Calculated properties

rhombohedral Sn₃Ge₃C₂ (space group #160) was studied in PBEsol, where its density of states within about 0.2 eV of the Fermi energy equals 0.327 states/eV per atom.
W3Se2Te4 (space group P-6m2) (-2.4% uniaxial strain along [0001], other dimensions held) was studied in HISS, where its theoretical electronic band gap equals 0.57 eV.
Within MS-PBEl, monoclinic Si₂SnGe (space group #9) (+2% uniaxial strain along [001]) is found to have an atomic volume of 24.4 Å3/atom.
CaOCl (space group C2/m) was studied in PBEsol, where its lowest optical-branch frequency at the BZ center (negative for an imaginary mode) equals 81.60 cm^-1, its one-third of the trace of the high-frequency dielectric tensor equals 2.993, its mean κ_lat (T = 300 K) equals 3.618 W m-1 K-1, its mean phonon thermal conductivity κ_ph at 300 K, excluding phonon-isotope scattering equals 3.644 W m-1 K-1 and its direction-averaged n(0) equals 1.730.
Within vdW-DF-C09, orthorhombic TiNbMo (space group #74) is found to have a density of states within about 0.2 eV of the Fermi energy of 1.124 states/eV per atom.
Within PBEsol, monoclinic La₃BiO₃ (space group #12) is found to have an atomic volume of 21.8 Å3/atom.
monoclinic CsRbSn₂O₃ (space group #5) was studied in PBEsol (remark: without LO-TO splitting), where its highest-frequency Γ mode without LO–TO splitting equals 640 cm^-1.
orthorhombic HgZnS₂ (space group #26) was studied in PBEsol, where its lowest optical-branch frequency at the BZ center (negative for an imaginary mode) equals 26.59 cm^-1.